Computed values

Task: estimate the B2GP-PLYP-D3(BJ)//ωB97X-D3(BJ) result for Cl⁻ formation from gaseous RuCl2Br2 by electron-induced ion-pair dissociation, leaving RuClBr2⁺ (remark: not checked against measurements; a ground state's spin is unsure).
Answer: thermochemical onset at 0 K 8.16 eV

Task: estimate the B2GP-PLYP-D3(BJ)//ωB97X-D3(BJ) result for gas-phase SiH3⁺ formation via e⁻ + BH2(SiH3) → BH2 + SiH3⁺ + 2e⁻ (remark: not checked against measurements).
Answer: thermochemical onset at 0 K 11.59 eV

Q: What does ωB97M-V//ωB97X-D3(BJ) give for the gas-phase dissociative ionization e⁻ + SnF4(py) → SnF4 + pyridine⁺ + 2 e⁻ (py: pyridine) (remark: not checked against measurements)?
A: The thermochemical onset at 0 K is 10.42 eV.

Q: What does ωB97M-V//ωB97X-D3(BJ) give for the gas-phase dissociative ionization e⁻ + Mg(OH)(OEt) → Mg(OEt)⁺ + OH + 2 e⁻ (remark: not checked against measurements)?
A: The thermochemical onset at 0 K is 11.87 eV.

Task: estimate the ωB97M-V//ωB97X-D3(BJ) result for the gas-phase dissociative electron attachment e⁻ + Ge(OMe) → Ge⁻ + OCH3 (remark: not checked against measurements).
Answer: thermochemical onset at 0 K 2.46 eV

Q: What does CCSD(T)//ωB97X-D3(BJ) give for the gas-phase ion-pair formation e⁻ + GaBr3(C2H4) → GaBr3⁻ + C2H4⁺ + e⁻ (remark: not checked against measurements)?
A: The thermochemical onset at 0 K is 8.86 eV.

Task: estimate the B2GP-PLYP-D3(BJ)//ωB97X-D3(BJ) result for the gas-phase dissociative electron attachment e⁻ + allyl → CH2CHCH⁻ + H (parent molecule: allyl radical) (remark: not checked against measurements).
Answer: thermochemical onset at 0 K 3.83 eV

Q: What does r²SCAN-D4//ωB97X-D3(BJ) give for the gas-phase dissociative electron attachment e⁻ + SiMe(OMe)3 → Si(OMe)3⁻ + CH3 (remark: not checked against measurements)?
A: The thermochemical onset at 0 K is 2.58 eV.

Q: What does B2GP-PLYP-D3(BJ)//ωB97X-D3(BJ) give for the gas-phase dissociative ionization e⁻ + c-C4F7 → c-C4F6 + F⁺ + 2 e⁻ (parent molecule: heptafluorocyclobutyl radical) (remark: not checked against measurements)?
A: The thermochemical onset at 0 K is 19.55 eV.

Task: estimate the r²SCAN-D4//ωB97X-D3(BJ) result for dissociative electron capture by gaseous SiF(OH)3 to form the SiF(OH)2⁻ anion and neutral OH (remark: not checked against measurements).
Answer: thermochemical onset at 0 K 4.22 eV

Task: estimate the r²SCAN-D4//ωB97X-D3(BJ) result for gas-phase CO⁺ formation via e⁻ + BH(CO) → BH + CO⁺ + 2e⁻ (remark: not checked against measurements).
Answer: thermochemical onset at 0 K 16.67 eV

Q: What does CCSD(T)//ωB97X-D3(BJ) give for gas-phase SiH3⁺ formation via e⁻ + Si2H5Cl → SiH2Cl + SiH3⁺ + 2e⁻ (parent molecule: chlorodisilane) (remark: not checked against measurements)?
A: The thermochemical onset at 0 K is 11.34 eV.

Task: estimate the r²SCAN-D4//ωB97X-D3(BJ) result for gas-phase SiH3⁺ formation via e⁻ + Al(SiH3)Cl → AlCl + SiH3⁺ + 2e⁻ (remark: not checked against measurements).
Answer: thermochemical onset at 0 K 9.54 eV

Q: What does ωB97M-V//ωB97X-D3(BJ) give for gas-phase NO⁺ formation via e⁻ + Co(CO)2(NO)(NH3) → Co(CO)2(NH3) + NO⁺ + 2e⁻ (remark: not checked against measurements; far from the other functionals; spin-contaminated)?
A: The thermochemical onset at 0 K is 11.12 eV.

Task: estimate the r²SCAN-D4//ωB97X-D3(BJ) result for the formation of the GeH3⁺/NH2⁻ ion pair in electron collisions with free GeH3(NH2) molecules (remark: not checked against measurements).
Answer: thermochemical onset at 0 K 10.93 eV

Task: estimate the CCSD(T)//ωB97X-D3(BJ) result for the gas-phase electron–TiHCl3 collision process yielding the TiCl3⁺ fragment ion, a neutral H atom and 2 free electrons (remark: not checked against measurements; some of this molecule's thresholds have a large triples correction).
Answer: thermochemical onset at 0 K 11.11 eV

Task: estimate the ωB97M-V//ωB97X-D3(BJ) result for the gas-phase dissociative ionization e⁻ + AlMe(Me-amd) → AlMe + Me-amd⁺ (rearranged) + 2 e⁻ (Me-amd: N,N'-dimethylacetamidinato) (remark: not checked against measurements).
Answer: thermochemical onset at 0 K 11.37 eV

Task: estimate the B2GP-PLYP-D3(BJ)//ωB97X-D3(BJ) result for dissociative electron ionisation of an isolated TiHCl2 molecule giving neutral TiCl2, H⁺ and 2 outgoing electrons (remark: not checked against measurements).
Answer: thermochemical onset at 0 K 15.92 eV

Q: What does PBE0-D3(BJ)//ωB97X-D3(BJ) give for the gas-phase dissociative ionization e⁻ + TiCl(NH2)3 → TiCl(NH2)2⁺ + NH2 + 2 e⁻ (remark: not checked against measurements)?
A: The thermochemical onset at 0 K is 10.68 eV.

Q: What does ωB97M-V//ωB97X-D3(BJ) give for dissociative ionization of gaseous Si(CF3) to Si + CF3⁺ + 2 e⁻ by electron impact (remark: not checked against measurements)?
A: The thermochemical onset at 0 K is 11.84 eV.

Q: What does B2GP-PLYP-D3(BJ)//ωB97X-D3(BJ) give for the gas-phase dissociative electron attachment e⁻ + ZrCl3(StBu) → ZrCl3⁻ + StBu (remark: not checked against measurements; a ground state's spin is unsure; spin-contaminated)?
A: The thermochemical onset at 0 K is 2.49 eV.

Task: estimate the B2GP-PLYP-D3(BJ)//ωB97X-D3(BJ) result for the electron-attachment-induced fragmentation of vapor-phase RuO2Br into RuO2⁻ and neutral Br (remark: not checked against measurements).
Answer: thermochemical onset at 0 K 0.86 eV

Q: What does PBE0-D3(BJ)//ωB97X-D3(BJ) give for the electron-attachment-induced fragmentation of vapor-phase SiCl2BrI into SiCl2I⁻ and neutral Br (remark: not checked against measurements)?
A: The thermochemical onset at 0 K is 0.78 eV.

Task: estimate the ωB97M-V//ωB97X-D3(BJ) result for the gas-phase dissociative ionization e⁻ + MeCH=NH → CH2CHNH⁺ (rearranged) + H + 2 e⁻ (parent molecule: ethanimine).
Answer: thermochemical onset at 0 K 11.98 eV

Task: estimate the ωB97M-V//ωB97X-D3(BJ) result for H⁻ formation from gaseous BHBr by electron-induced ion-pair dissociation, leaving BBr⁺ (remark: not checked against measurements).
Answer: thermochemical onset at 0 K 11.61 eV

Q: What does B2GP-PLYP-D3(BJ)//ωB97X-D3(BJ) give for dissociative electron ionisation of an isolated MoO2H molecule giving neutral MoO2, H⁺ and 2 outgoing electrons (remark: not checked against measurements)?
A: The thermochemical onset at 0 K is 16.59 eV.

Task: estimate the B2GP-PLYP-D3(BJ)//ωB97X-D3(BJ) result for the gas-phase dissociative ionization e⁻ + AlCl2(OPh) → AlCl2⁺ + OPh + 2 e⁻ (remark: not checked against measurements; spin-contaminated).
Answer: thermochemical onset at 0 K 12.11 eV

Task: estimate the ωB97M-V//ωB97X-D3(BJ) result for the gas-phase dissociative electron attachment e⁻ + Sn(allyl)Cl3 → Sn(allyl)Cl2 + Cl⁻ (remark: not checked against measurements).
Answer: thermochemical onset at 0 K 0.06 eV

Q: What does r²SCAN-D4//ωB97X-D3(BJ) give for the gas-phase dissociative electron attachment e⁻ + GaCl3(PH3) → GaCl2(PH3)⁻ (as loosely held pieces) + Cl (remark: not checked against measurements)?
A: The thermochemical onset at 0 K is 1.73 eV.

Q: What does ωB97M-V//ωB97X-D3(BJ) give for dissociative electron capture by gaseous WF2Cl to give WFCl + F⁻ (remark: not checked against measurements; a ground state's spin is unsure)?
A: The thermochemical onset at 0 K is 2.03 eV.

Task: estimate the CCSD(T)//ωB97X-D3(BJ) result for the gas-phase dissociative ionization e⁻ + SeMe(SMe) → SeMe⁺ + SMe + 2 e⁻ (remark: not checked against measurements).
Answer: thermochemical onset at 0 K 11.23 eV

Q: What does ωB97M-V//ωB97X-D3(BJ) give for gas-phase NH3⁺ formation via e⁻ + SiF4(NH3) → SiF4 + NH3⁺ + 2e⁻ (remark: not checked against measurements)?
A: The thermochemical onset at 0 K is 10.44 eV.